Simulation summary

Crystal & System & Functional & Remark & Energy relative to Ab Bc stacking [meV per unit cell] & Interlayer spacing between the facing atomic planes [Å] & Electrostatic potential step (vacuum above minus below) [mV] \\
\hline
parallel bilayer of BN with its upper layer shifted 1/6 of the cell's long diagonal from Ab Ab stacking & at -1% biaxial strain, sites lettered from the bottom, anions in capitals, Ab Bc is at 1/3 & r²SCAN+rVV10 & not checked against measurements & 14.93 & 3.430 & 26.0 \\